{"compound": "L10 iron palladium", "system": "spins ferromagnetic", "method": "PBE", "remark": "doubtful: it includes the strain energy of another functional's geometry", "heat of formation [eV atom⁻¹]": -0.04}
{"compound": "orthorhombic NbVO4", "space_group": "Cmmm, orthorhombic", "method": "rSCAN", "remark": "doubtful: it includes the strain energy of another functional's geometry", "heat of formation [eV atom⁻¹]": -2.71}
{"compound": "Sr3Ti2ZrO9", "space_group": "P4/mmm", "method": "PBE", "average volume per atom [Å3/atom]": 13.0}
{"compound": "cubic CaB6 (calcium hexaboride)", "space_group": "Pm-3m, cubic", "system": "+0.8% biaxial strain in the (110) plane", "method": "PBE", "volumetric mass density [g/cm³]": 2.417, "average nearest-neighbor distance [Å]": 1.874, "d_min(B–first shell) [Å]": 1.676, "first-shell B bond distance (max.) [Å]": 1.756, "strain along the (110) plane normal [%]": -0.571, "measured": "unstrained CaB6 (D2_1, Pm-3m): density = 2.43 g/cm³"}
{"compound": "monoclinic VNbTa2O10", "space_group": "Pm, monoclinic", "method": "PBEsol", "CBM effective mass [m0]": 1.94}
{"compound": "InGaO3", "space_group": "R3c", "system": "+4.5% uniaxial strain along [0001]", "method": "PBEsol", "remark": "without LO-TO splitting", "maximum zone-center phonon frequency (no LO-TO splitting) [1/cm]": 612}
{"compound": "TiSTe", "system": "sheet, +0.75% uniaxial strain in its plane, at right angles to a shortest lattice vector", "method": "PET-OMat-S (machine-learned potential)", "strain energy [meV per atom]": 0.335, "uniaxial stress as force per unit width (positive for tension) [N/m]": 0.395}
{"compound": "Zn2SeTe", "space_group": "P3m1", "method": "rSCAN", "CBM effective mass [m0]": 0.14}
{"compound": "fluorite-type cobalt disilicide", "space_group": "Fm-3m, cubic", "system": "at 4 GPa", "method": "r²SCAN", "near-Fermi-level density of states (DOS, window half-width ≈ 0.2 eV) [states/eV per atom]": 0.312, "average electron speed at the Fermi level [10⁵ m/s]": 8.090}
{"compound": "HfMoCN", "space_group": "P3m1", "method": "PBEsol", "average volume per atom [Å3/atom]": 11.2}
{"compound": "monoclinic MoTi4N5", "space_group": "C2/m, monoclinic", "system": "-1% biaxial strain in the (001) plane", "method": "PBEsol", "a-axis lattice constant [Å]": 9.825, "unit cell dimension b [Å]": 2.938, "lattice constant c [Å]": 7.397, "volumetric mass density [g/cm³]": 6.402, "average nearest-neighbor distance [Å]": 2.070, "d_min(Ti–first shell) [Å]": 2.053}
{"compound": "Pt3PdGeSi3", "space_group": "Pm", "method": "PET-OMat-S (machine-learned potential)", "average volume per atom [Å3/atom]": 15.6}